First-principles data

cubic Cu (space group Fm-3m, no. 225), Br adatom on the (100) surface, (9 -1 1) vicinal without reconstruction, 11.4 Å wide terraces separated by steps running along [011], step-bound Br with 2-fold coordination to edge Cu, Br–Br spacing 7.6 Å along the step | RPBE on rescaled PBEsol geometries (remark: not checked against measurements) | energy relative to the most stable terrace site -0.17 eV
Ru (space group P63/mmc), adsorbed atomic Br on the (0001) surface, unreconstructed, with the A step (close-packed, with a square microfacet), on the vicinal (01-19) surface with terraces 10.5 Å wide on average, between A and B steps in turn, one Br per 8.1 Å of step, with Br at the step, in an hcp hollow, bonded to 2 Ru of the step's edge and 1 Ru of the terrace | RPBE on rescaled PBEsol geometries (remark: not checked against measurements) | energy relative to the most stable terrace site -0.09 eV
cubic TiN (space group Fm-3m, no. 225), F adatom on the (100) surface, F adsorbed at the step and coordinated to 1 Ti at its edge and 1 Ti at its base, on unreconstructed stepped (501) with 10.5 Å terraces and steps parallel to [010], one F every 8.4 Å along the step | PBEsol (remark: not checked against measurements) | energy relative to the most stable terrace site -0.88 eV